With r2SCAN+rVV10, we obtain for tetrakis(dimethylamido)hafnium adsorbed on a full inhibitor layer of aniline (bound by aniline → aniline*; 1.8 per nm²), less one molecule per cell, on clean (111) facet of Pt (surface cell area 1.67 nm²) a shortest adsorbate–surface N–Pt distance (N of the adsorbate, Pt of the surface) of 2.10 Å, a shortest adsorbate–surface Hf–Pt distance (Hf of the adsorbate, Pt of the surface) of 2.74 Å, a height of the precursor's Hf relative to the undisturbed layer's topmost non-H atom of -0.4 Å and a total Bader charge of the adsorbed molecule of 0.45 e.